r2SCAN meta-GGA predicts that orthorhombic FePdNi (space group Imm2, #44) has a net magnetization of 1.35 μB per atom.